Calculated properties

We ran r²SCAN+U on Mg3MnO4 (Pm-3m, #221) and found that its net spin moment is 0.00 μ_B/atom.

When Fe2TcGa (Fm-3m) is calculated with r2SCAN, the net spin moment is 0.00 μ_B/atom.

When Ca2CuO2F2 (I4/mmm, #139) is calculated with r²SCANh, the net spin moment is 0.00 μ_B/atom.

When Cs3PdSb (I-43m) is calculated with r²SCAN+rVV10, the net spin moment is 0.00 μ_B/atom.

We ran r²SCAN+D4 on VIOF6 (P-1, #2) and found that its net spin moment is 0.00 μ_B/atom.

We ran r2SCAN on orthorhombic MgSiN2 (Pna21) and found that its net spin moment is 0.00 μ_B/atom.

We ran r2SCAN on Co2Rh4GaAl (R-3m, #166) and found that its net spin moment is 0.74 μ_B/atom.

We ran r2SCAN on BaLaScTcO6 (R3, #146) and found that its net spin moment is 0.00 μ_B/atom.

We ran r2SCAN on Pb2TiTcO6 (Imma) and found that its net spin moment is 0.20 μ_B/atom.

When PbTeBr6 (R-3, #148) is calculated with r2SCAN, the net spin moment is 0.00 μ_B/atom.

We ran r²SCAN+rVV10 on Rb2MgSnO4 (Pnnm, #58) and found that its net spin moment is 0.00 μ_B/atom.

When EuOCl (europium(III) oxychloride) (P4/nmm, #129) is calculated with r²SCAN+rVV10, the net spin moment is 2.00 μ_B/atom.

When Zr2SBr2 (R-3m, #166) is calculated with r²SCAN+rVV10, the net spin moment is 0.00 μ_B/atom.

We ran r2SCAN on TiW4C5 (R3m) and found that its net spin moment is 0.00 μ_B/atom.

We ran PBE on K2Au3Tl (R-3m, #166) and found that its net spin moment is 0.00 μ_B/atom.

When Ti2VCo3 (P63/mmc) is calculated with PBEsol, the net spin moment is 0.00 μ_B/atom.

We ran r2SCAN on TlCrS2 (R3m, #160) (remark: the magnetic order is undecided) and found that its net spin moment is 0.75 μ_B/atom. Measurements on TlCrS2 (phase not stated) find a saturation moment per atom of 0.497 μB (powder, 3 K).

We ran HSE06 on KCdScTe3 (R3m, #160) and found that its net spin moment is 0.00 μ_B/atom.

When ZrTi2Be2B2 (Cmmm, #65) is calculated with r2SCAN, the net spin moment is 0.00 μ_B/atom.

We ran r2SCAN on Rb2Li11Se6 (R3m, #160) and found that its net spin moment is 0.00 μ_B/atom.

We ran PBE on Pr3Co11B4 (P6/mmm, #191) (remark: 4f moments left out) and found that its net spin moment is 0.41 μ_B/atom. Experimentally, it has a saturation moment per atom of 0.656 μB.

When NaCrF4 (P21/c, #14) is calculated with r²SCAN+U, the net spin moment is 0.00 μ_B/atom.

When NaAgPdBr6 (R3, #146) is calculated with r²SCAN+rVV10, the net spin moment is 0.00 μ_B/atom.

When Li5HF6 (P1, #1) is calculated with HSE06, the net spin moment is 0.00 μ_B/atom.